Computed values

Formula; System; Method; Remark; Activation barrier relative to the adsorbed state [eV]; TS energy vs. separated reactants [eV]; Eb,rev referenced to the adsorbed products [eV]
low-cristobalite SiO2(101) with 4.9 single silanol groups per square nanometre; "reaction O-WF5* + AlMe3 → O-WMeF4* + AlMe2F (ligand swap with a co-reactant; following O-H* + WF6 → O-WF5* + HF; the grafted W is bonded to one O of the surface), surface cell area 1.63 nm²"; rev-vdW-DF2//r2SCAN+rVV10; "not checked against measurements; a higher saddle may lie on the way; a lower path may exist"; 0.78; -0.10; 0.32